With PBEsol, we obtain for Sb₂InSn (P4/mmm) ((001) in-plane biaxial strain of -3%, no out-of-plane cell relaxation) an average of the two in-plane principal stresses (tension taken as positive) of -6.029 GPa.
With PET-OMat-S+D3(BJ) (machine-learned potential), we obtain for common salt (R3m) (ε_biax = -3% in the (11-20) plane) an average of the two in-plane principal stresses (tension taken as positive) of 0.019 GPa.